DFT-HSE06 run on AlPO4 in Cmcm finished: theoretical band gap = 7.26 eV [measured: AlPO4 (phase not stated): optical gap = 8.1 eV]
DFT-HSE06 run on BiAsO4 in I4_1/amd finished: theoretical band gap = 4.86 eV
DFT-r2SCAN run on Ba5Cd2Sb4O2 in C2/m finished: theoretical band gap = 0.19 eV
r²SCAN+rVV10 run on Rb2Mg2AsP in Amm2 finished: theoretical band gap = 1.50 eV